Within GGA-PBEsol, perovskite SrZrO3 with 1 La for Sr and 1 Na for Sr in 8 formula units (lowest arrangement found, stress-free, space group Pm, pseudocubic axes a ≤ b ≤ c) (remark: the same calculation in PBEsol on the r2SCAN+rVV10 structure missed its lab check) is found to have an electronic dielectric constant along a of 4.67, an optical dielectric constant along the b axis of 4.70 and an optical dielectric constant along the c axis of 4.70.
Within RPBE on rescaled r2SCAN geometries, Br trapped at a vacancy of Si in RhSi [Pnma] (remark: not checked against measurements; the lowest interstitial has a host atom off its site, which may take a high barrier to reach; the small cell strains the interstitial, raising its energy) is found to have a log10 of the vacancy concentration per host atom required to trap 50% of the Br at 100 °C of -65.7, a log10 of the vacancy concentration per host atom required to trap 50% of the Br at 400 °C of -36.3 and a log10 of the vacancy concentration per host atom required to trap 50% of the Br at 800 °C of -22.7.